Simulation summary

Hf(10-10) contact to ML GaSe
functional: r²SCAN+rVV10 with HSE06 band edges
remark: the sheet didn't stay whole; this method failed a lab check: a barrier's change between two contacts, against spectra
electron barrier: 1.59 eV
hole barrier: 1.40 eV

MoTe2(0001) [P6_3/mmc]/CaCN2(11-20) [R-3m] interface
functional: r²SCAN+rVV10
work of separation: 0.351 J/m²
shortest distance across: 3.23 Å
interface dipole: 0.297 eV